PBEsol+D3(BJ) predicts that SnO (tin oxide) in Pmn21 (remark: doubtful: it includes the strain energy of another functional's geometry) has an energy relative to the Cmc21 phase of 10.91 meV/atom.

SevenNet-l3i5 (machine-learned potential) gives TiTaO4 (titanium tantalum oxide) in I41md an energy relative to the Cmc21 phase of -137.8 meV/atom.